Computed values

* monoclinic Cs4In2SeCl9 (space group Cm, no. 8), pair in the far arrangement: AM05 calculated widest gap near the Fermi level 1.618 eV, calculated gap between filled and empty levels 0.206 eV